Computed values

underdense amorphous InGaZnO4 of density 4.75 g/cm³, Zn atom (bonded to 4 O at 1.91 to 2.00 Å), defect-free quenched configuration #1; LAK on r2SCAN geometries (remark: such values missed their lab check; a learned potential made the glass); C_Q(⁶⁷Zn) -13.7 MHz